Simulation summary

crystal  space group  system  method  remark  result
Y8SiSe4S3  R-3m  (10-11) surface, ending in half a plane of Se2S2 over 2 Y  r²SCAN  -  mean surface energy 1.15 J/m²; mean tensile surface stress averaged over directions 0.9 N/m
triclinic Nb2S9  P-1, No. 2  Cl(S), Wyckoff site 2i, x = 0.4, y = 0.09, z = 0.21  r²SCAN+rVV10 with HSE06 band edges  -  transition level above valence band (0/-1) 0.69 eV; transition level below conduction band (0/-1) 1.35 eV
VB3  C2/m  (010) surface, ending in VB3 over VB3  r²SCAN  -  outer atoms move out from slab middle (V) -0.10 Å
monoclinic Bi2Ti4O11  C2/c, No. 15  (100) surface plane, top layer half a plane of BiO, then half a plane of O, half a plane of O, half a plane of BiO and Ti  r²SCAN  -  surface energy 0.7 J/m²
AgGa3As2Se2  P-4m2  O on As's site  r²SCAN with HSE06 band edges  -  emission width at 300 K (hole capture at charge 0) 0.19 eV
monoclinic La5O2NS4  C2/m, No. 12  (001) surface plane, top layer half a plane of S, then S and La, from the bulk band edges  HSE06  -  ionization potential 6.0 eV
monoclinic In2Ta3Cl9  C2/m, No. 12  V(In), defect formation energy minimized over growth conditions  r²SCAN+rVV10 with HSE06 band edges  further charges may be stable  formation energy with Fermi level at valence band top (charge -1) 0.49 eV
tetragonal AgZn2AlS4  I-42m, No. 121  (110) surface plane, top layer AgAlS2, then S, from the bulk band edges  HSE06  -  ionization potential 6.7 eV
orthorhombic SrPdBi  Pnma, No. 62  dilute limit of Zr doping  r²SCAN+rVV10  it replaces Sr; with a chemical potential of -1.81 eV for the replaced atom  heat of solution from its element -0.66 eV
CsBa2Ta3O10  P4/mmm  F on O's site, site 2h at 0.5 0.5 0.1  HSE06  -  transition level above valence band (+1/0) 3.38 eV; transition level below conduction band (+1/0) 0.00 eV
BaSeF  C2/m  (10-1) surface, ending in Ba over Se  r²SCAN+rVV10  -  outer atoms move out from slab middle (Ba) -0.25 Å
tellurite (TeO2)  -  (001) surface plane, top layer O, then Te  r²SCAN+rVV10  -  outer atoms move out from slab middle (O) -0.04 Å